DFT results

VTiGe in P4/nmm, tetragonal by r2SCAN+SOC → density of states within about 0.2 eV of the Fermi level 0.527 states/eV per atom
ZnAuLa in P-6m2, hexagonal by LAK → density of states within about 0.2 eV of the Fermi level 0.767 states/eV per atom, mean Fermi velocity 4.322 10⁵ m/s
Zr2TiCu2In3 in Amm2 by optB86b-vdW → density of states within about 0.2 eV of the Fermi level 0.780 states/eV per atom, spin polarisation near the Fermi level -12.85 %, largest spin moment on one atom 0.289 μB
CrTi2Mg in P4/mmm, tetragonal, in the unit cell of MgTi2Mo by PBEsol → density of states within about 0.2 eV of the Fermi level 1.130 states/eV per atom, mean Fermi velocity 2.067 10⁵ m/s
GaAg2Ca3 in P4/mmm, tetragonal by r2SCAN → density of states within about 0.2 eV of the Fermi level 0.569 states/eV per atom, Drude plasma energy (mean over directions) 5.280 eV, Drude plasma energy (in the basal plane) 5.695 eV, Drude plasma energy (along c) 4.335 eV, resistivity times mean free path, ρλ (mean over directions) 13.74 10⁻¹⁶ Ω m², resistivity times mean free path, ρλ (in the basal plane) 11.80 10⁻¹⁶ Ω m²
AlTi6Sb2 in P-62m, hexagonal, in the unit cell of Ti6SnSb2 by r2SCAN+SOC → density of states within about 0.2 eV of the Fermi level 0.461 states/eV per atom
SnInNb in Cmcm, orthorhombic by PBEsol → density of states within about 0.2 eV of the Fermi level 0.383 states/eV per atom, shear modulus (Hill average) 64.07 GPa, Young's modulus (Hill average) 162.3 GPa, Poisson's ratio (Hill average) 0.267, longitudinal speed of sound in a polycrystal 4.757 km/s, transverse speed of sound in a polycrystal 2.683 km/s
In5P2Bi3 in I-4m2, tetragonal by PBEsol → density of states within about 0.2 eV of the Fermi level 0.073 states/eV per atom
Al2Ni3Ca in P6/mmm, hexagonal, at p = 2 GPa by HSE06 (remark: doubtful) → density of states within about 0.2 eV of the Fermi level 0.232 states/eV per atom
Ru2BaBGe2 in P4/mmm, tetragonal by SOGGA → density of states within about 0.2 eV of the Fermi level 0.392 states/eV per atom
SrAl2Zn2Ga2 in R-3m by optB88-vdW → density of states within about 0.2 eV of the Fermi level 0.325 states/eV per atom
PtZn2Ga in P4/mmm by r2SCAN+SOC → density of states within about 0.2 eV of the Fermi level 0.228 states/eV per atom
NiCu3 in Pm-3m, cubic, in the unit cell of Cu3Al by rMS-RPBEl → density of states within about 0.2 eV of the Fermi level 0.642 states/eV per atom, mean Fermi velocity 3.708 10⁵ m/s, largest spin moment on one atom 0.000 μB
MoYB4 in P6/mmm, hexagonal by LDA → density of states within about 0.2 eV of the Fermi level 0.287 states/eV per atom
Al2Ag3Cu3 in P-62m, hexagonal by HSE06 → density of states within about 0.2 eV of the Fermi level 0.214 states/eV per atom
InTe in Fm-3m, cubic, uniaxial [111] strain of -3%, laterally clamped by WC → density of states within about 0.2 eV of the Fermi level 0.465 states/eV per atom, mean Fermi velocity 9.990 10⁵ m/s
W4Nb2TaAg in C2/m, monoclinic by PBEsol → density of states within about 0.2 eV of the Fermi level 0.759 states/eV per atom, shear modulus (Hill average) 92.59 GPa, Young's modulus (Hill average) 246.8 GPa, Poisson's ratio (Hill average) 0.333, longitudinal speed of sound in a polycrystal 4.913 km/s, transverse speed of sound in a polycrystal 2.460 km/s
AlMg2Si in Amm2, orthorhombic by HISS → density of states within about 0.2 eV of the Fermi level 0.182 states/eV per atom, mean Fermi velocity 9.786 10⁵ m/s
CdZnAg2Au4 in I4/mmm, tetragonal, under uniaxial strain of +3% in the [110] direction by HSE06 → density of states within about 0.2 eV of the Fermi level 0.232 states/eV per atom, energy relative to the unstrained cell 3.415 meV/atom, uniaxial stress, positive in tension 1.593 GPa
Al2YLa in Amm2, orthorhombic by LDA → density of states within about 0.2 eV of the Fermi level 0.981 states/eV per atom, mean Fermi velocity 2.314 10⁵ m/s
Au2CaBa in P4/mmm, tetragonal by AM05 → density of states within about 0.2 eV of the Fermi level 0.714 states/eV per atom
ZnRuNbHf in I4/mmm, tetragonal, [001], [110] shear strain component = +2.25% by PBEsol → density of states within about 0.2 eV of the Fermi level 0.735 states/eV per atom, energy relative to the unstrained cell 1.593 meV/atom, shear stress 1.425 GPa
Sc3SeO2 in Immm by HISS+SOC → density of states within about 0.2 eV of the Fermi level 0.457 states/eV per atom
InGa2AsBi2 in I-4m2, on the lattice of InGa2AsSb2 by MS-B86bl → density of states within about 0.2 eV of the Fermi level 0.085 states/eV per atom